First-principles data

orthorhombic FePI (space group No. 31), -2% uniaxial strain along [010]
functional: GW (G0W0 from PBE)
calculated smallest direct gap: 0.925 eV

ScTaO4 (space group I-4m2), +3% uniaxial strain along [100]
functional: HSE06
calculated smallest direct gap: 4.383 eV